Simulation summary

Within HSE06 hybrid DFT, MgMnRh2 (Fm-3m) (remark: not the ground state) is found to have a DOS within ~0.2 eV of EF of 0.420 states/eV per atom, a spin polarisation near the Fermi level of 18.38 % and a maximum site-projected spin moment of 4.209 μB.
Within GGA-PBEsol, B2 YZn (Pm-3m) is found to have a DOS within ~0.2 eV of EF of 1.141 states/eV per atom and an average band velocity magnitude at EF of 2.914 10⁵ m/s.
Ir3Al (I4/mcm) (at 5 GPa) was studied in LAK, where its DOS within ~0.2 eV of EF equals 0.639 states/eV per atom.
Within GGA-PBEsol, VPbO2 (R-3m) is found to have a DOS within ~0.2 eV of EF of 1.007 states/eV per atom, an average band velocity magnitude at EF of 2.055 10⁵ m/s and a spin polarisation near the Fermi level of 90.71 %.
Within SCAN, Hf5IrIn4 (P4/mmm) is found to have a DOS within ~0.2 eV of EF of 0.633 states/eV per atom.
Within DFT-LDA, UCo2Ge2 (I4/mmm) (+1.6% biaxial strain parallel to (001)) is found to have a DOS within ~0.2 eV of EF of 1.789 states/eV per atom, a spin polarisation near the Fermi level of 57.99 %, a maximum site-projected spin moment of 1.121 μB, a total energy per atom referenced to zero strain of 3.252 meV atom⁻¹ and a mean in-plane stress σ∥ (positive = tensile) of 2.808 GPa.
Within r2SCAN meta-GGA, CaRhFeAsP (Imm2) (+0.75% shear strain between [010] and [001]) is found to have a DOS within ~0.2 eV of EF of 0.409 states/eV per atom, a total energy per atom referenced to zero strain of 0.100 meV atom⁻¹ and a shear stress τ of 0.250 GPa.
Within WC, Ba2Au4Zn3Ga (P-4m2) is found to have a DOS within ~0.2 eV of EF of 0.446 states/eV per atom.